DFT results

compound, system, theory, remark, C_Q (e²qQ/h) of ¹⁷O [MHz]
amorphous InGaZnO4 with a low mass density of 5.53 g cm⁻³, "O atom (bonded to 3 In and 1 Ga; 3.91 Å from the defect) at interstitial H (charge +1; as a hydroxyl; nearest metals Zn at 2.5 Å, Ga at 2.7 Å, In at 2.8 Å, Zn at 2.9 Å and Zn at 3.0 Å)", LAK on r2SCAN geometries, such values missed their lab check; a learned potential made the glass, -1.63